First-principles data

V6Cu3Ag in Amm2
functional: PBEsol
remark: doubtful: it relaxed to a cell whose proportions differ from the given one's by over 8%
density of states within about 0.4 eV of the Fermi level: 0.791 states/eV per atom
energy of mixing from V3Cu2 and V3Ag2 in the I4/mmm structure: 25.31 meV/atom

Pd9Sn2Bi in P4/mmm
functional: PBEsol
elastic constant C33: 233.2 GPa
elastic constant C44: 72.61 GPa
Poisson's ratio (Hill average): 0.339

(10-11) Pt2B surface in P6_3/mmc, 9.8 Å film
functional: PBEsol
work function: 5.19 eV

CsRbInBr5 in Pmmm
functional: HSE06
density: 3.656 g/cm³
mean distance to the nearest neighbour: 2.969 Å
lattice constant a: 5.488 Å
lattice constant b: 7.697 Å
lattice constant c: 7.878 Å
mean distance from Cs to its 10 nearest neighbours: 3.923 Å

La2Pt3SnSi4 in P-4m2, neutral Pt-on-Si antisite (site 2 of 3), 30-atom cell, from the pure elements
functional: PBEsol
remark: doubtful
formation energy: 1.35 eV

(010) scandium niobate surface in C2/c, 10.5 Å film
functional: TASK
remark: doubtful: the cells may differ in a second way, such as a distortion that only some of them made, so their differences needn't come from the stated change
electron affinity: 2.37 eV

(11-20) Nb2CN surface in P6_3/mmc, 7.8 Å film
functional: r2SCAN
work function: 3.58 eV

Mg3CdZn3O7 in R3m, neutral Zn vacancy (site 3 of 3), 42-atom cell
functional: GAM
net spin moment of the cell: 2 μB
largest spin moment on one atom: 0.366 μB

(100) ScNi2Ge2 surface in I4/mmm, 7.7 Å film
functional: vdW-DF-C09
theoretical band gap: 0.00 eV

(001) AuSn2 surface in C2/c, 4.3 Å film
functional: r²SCAN+SOC
work function: 4.25 eV

LaRh6In5 in Cmmm
functional: MACE-MPA-0 (machine-learned potential)
lowest optical phonon at the zone centre (negative if imaginary): 74.39 cm⁻¹

ScNi2Al2 in P4/nmm, substitutional Lu on the Sc site, 1 in 8
functional: r2SCAN
density of states within about 0.4 eV of the Fermi level: 0.626 states/eV per atom

MgCu2O3 in Pmmn, substitutional Bi on the Cu site, 12.5% Bi
functional: r2SCAN
density of states within about 0.4 eV of the Fermi level: 0.370 states/eV per atom

(010) Ru4Ni surface in Immm, 7.4 Å film
functional: r2SCAN
density of states within about 0.2 eV of the Fermi level: 1.309 states/eV per atom

(110) SrCaSn surface in F-43m, 8.2 Å film
functional: HSEsol
electron affinity: 3.11 eV

(11-20) BaSrIrGa surface in R3m, 6.5 Å film
functional: PBEsol
work function: 2.75 eV

(110) Ta5WC6 surface in C2/m, 8.9 Å film
functional: r2SCAN
surface energy: 2.43 J/m2

(100) Au2Cu2SnSb surface in I4mm, 4.2 Å film
functional: HSE06
remark: doubtful: it includes the strain energy of another functional's geometry
surface energy: 0.63 J/m2

(11-20) Ni2CuIn2 surface in P3m1, 6.3 Å film
functional: LDA
remark: doubtful: it includes the strain energy of another functional's geometry
surface energy: 1.39 J/m2

CuAlF6 in R-3
functional: r2SCAN
volume: 10.6 Å³/atom

La2Rh4AlGe3 in P-4m2, neutral Al interstitial, 30-atom cell, from the pure elements
functional: rev-vdW-DF2
remark: doubtful: it includes the strain energy of another functional's geometry
formation energy: 2.15 eV

Co2CuAgAl4 in C222
functional: WC
density of states within about 0.4 eV of the Fermi level: 0.177 states/eV per atom
energy of mixing from CoCuAl2 and CoAgAl2 in the Cmme structure: 10.95 meV/atom

FePtNi2 in I4/mmm, (100) surface, 5.5 Å film
functional: HSE06
remark: doubtful: the cells may be in different spin or electronic states, so their differences needn't come from the stated change
work function: 4.53 eV

Li2HfTiRh2Pb2 in P-4m2
functional: MACE-MPA-0+D3(BJ) (machine-learned potential)
energy of mixing from LiHfRhPb and LiTiRhPb in the F-43m structure: 3.092 meV/atom

(010) Rb2Au2SeTe surface in Amm2, 7.0 Å film
functional: SG4
remark: doubtful: the cells may differ in a second way, such as a distortion that only some of them made, so their differences needn't come from the stated change
electron affinity: 2.58 eV

(100) NbZnGa surface in P4/nmm, 9.2 Å film
functional: r2SCAN
mean distance to the nearest neighbour: 2.564 Å
distance between the film's outermost nuclei: 7.912 Å
shortest distance between two atoms: 2.493 Å

(100) Zr3TaN2 surface in Cmcm, 11.4 Å film
functional: HSE06
density of states within about 0.2 eV of the Fermi level: 0.476 states/eV per atom

AgCrTiS4 in I212121, Bi substituting for Ti, 1 in 4
functional: PBEsol
net spin moment of the cell: 11 μB
largest spin moment on one atom: 2.566 μB

(001) Sc2MoO6 surface in P4_2/mnm, 9.3 Å film
functional: r²SCAN+D3(BJ)-ATM
theoretical band gap: 2.13 eV

(110) SrAgO2 surface in C2/m, 14.3 Å film
functional: TASK
work function: 5.05 eV

Be3Cd2Zn2Se7 in Cm, substitutional Te on the Se site (site 2 of 7), 1 in 21
functional: PBEsol
substitution energy: 0.55 eV

Nb2Mn3Rh in P63/mmc, neutral Mn vacancy, 36-atom cell, from the pure elements
functional: PBEsol
formation energy: 2.59 eV